Calculated properties

Task: estimate the vdW-DF2 result for atomic N adsorbed on the clean TaC(100) surface (θ = 0.78 nm⁻²).
Answer: shortest N_ads–C_surf bond distance 1.30 Å